H-terminated Si(111) surface, one H atop each top Si atom, after F substitution of 7.8 H nm⁻², removal of one surface atom as SiF4(g), in-plane supercell area: 1.15 nm2
functional: HSE06//r²SCAN+rVV10
remark: not checked against measurements; an upper bound
E_rem, lowest value among the sites found, any ligands sourced from the surface: 4.84 eV